rhombohedral GaInO4Zn (R3m), S at the O position, ordered model, (1 Ga + 3 Zn)-coordinated O site, neutral
functional: HSE06 (partly with r2SCAN force constants) + T-matrix
remark: not checked against measurements; the real, disordered material conducts heat much less well
resonant phonon-scattering frequency: 2.5 THz

α-cristobalite SiO2 (101) with silanol number αOH = 4.9 nm⁻² (single silanols), Cl atom (bonded to Sn; 4.5 Å above the adsorbate-free surface's top heavy atom) of intact adsorbed SnCl4, coverage 0.61 per nm²
functional: HSE06 ΔSCF on r2SCAN+rVV10 geometries
remark: not checked against measurements
core-level Cl 2p3/2 binding-energy shift (relative to Cl bonded to Sn in gaseous SnCl4): -1.58 eV